Computed values

Calculations on tetragonal CuInO3Pb2S [P4/nmm] with MACE-MPA-0 (machine-learned potential) (remark: doubtful: it relaxed to a cell whose proportions differ from the given one's by over 8%) yield a lowest Γ-point phonon frequency excluding acoustic modes (imaginary reported as negative) of -152.7 1/cm.
With SevenNet-l3i5 (machine-learned potential), we obtain for Fe6Co2Pt3Ni [Amm2] a lowest Γ-point phonon frequency excluding acoustic modes (imaginary reported as negative) of 34.33 1/cm.
Calculations on trigonal AgCl6KMn [P312] with GGA-PBEsol yield a lowest Γ-point phonon frequency excluding acoustic modes (imaginary reported as negative) of 14.80 1/cm.
Calculations on monoclinic ordered Ta0.25Nb0.75As [Cm] with MACE-MPA-0 (machine-learned potential) yield a lowest Γ-point phonon frequency excluding acoustic modes (imaginary reported as negative) of 105.1 1/cm.
Calculations on rhombohedral AsCdK4P [R3m] with PET-OMat-S (machine-learned potential) yield a lowest Γ-point phonon frequency excluding acoustic modes (imaginary reported as negative) of 40.88 1/cm.
Calculations on trigonal Ag6BiCo3Sn2 [P3m1] with PET-OMat-S (machine-learned potential) yield a lowest Γ-point phonon frequency excluding acoustic modes (imaginary reported as negative) of 28.73 1/cm.
Calculations on orthorhombic N2OTaY [Pmc2_1] with MACE-MPA-0 (machine-learned potential) yield a lowest Γ-point phonon frequency excluding acoustic modes (imaginary reported as negative) of 85.06 1/cm.
Calculations on monoclinic C2O6S2Sb2 [C2/c] (at 6 GPa) with r2SCAN+D3(BJ) yield a lowest Γ-point phonon frequency excluding acoustic modes (imaginary reported as negative) of -60.55 1/cm.
With EAM (force field), we obtain for tetragonal AuCo2PdPt4 [P4mm] a lowest Γ-point phonon frequency excluding acoustic modes (imaginary reported as negative) of 41.38 1/cm.
With SevenNet-l3i5 (machine-learned potential), we obtain for cubic CoNiRu6 [Pm-3] a lowest Γ-point phonon frequency excluding acoustic modes (imaginary reported as negative) of -45.24 1/cm.
Calculations on NaScS2 [R-3m] (-3% uniaxial strain along [11-20]) with GGA-PBEsol yield a lowest Γ-point phonon frequency excluding acoustic modes (imaginary reported as negative) of 144.1 1/cm, an average high-frequency dielectric constant of 6.369 and a zero-frequency electronic refractive index (directional average) of 2.524.
With rVV10, we obtain for triclinic C10H8Cl2F2N2Pt [P-1] a lowest Γ-point phonon frequency excluding acoustic modes (imaginary reported as negative) of 57.00 1/cm.
With r²SCAN, we obtain for rhombohedral Cd2Li2PSb [R3m] a lowest Γ-point phonon frequency excluding acoustic modes (imaginary reported as negative) of 49.99 1/cm.
With WC, we obtain for rhombohedral CdF6Si [R-3] a lowest Γ-point phonon frequency excluding acoustic modes (imaginary reported as negative) of 123.4 1/cm.
With SevenNet-0 (machine-learned potential), we obtain for ZnSbSe2I [C2/m] (remark: doubtful: it relaxed to a cell whose proportions differ from the given one's by over 8%) a lowest Γ-point phonon frequency excluding acoustic modes (imaginary reported as negative) of -62.90 1/cm.
Calculations on MoRh6Ga [P4/mmm] with SevenNet-0 (machine-learned potential) yield a lowest Γ-point phonon frequency excluding acoustic modes (imaginary reported as negative) of 77.80 1/cm.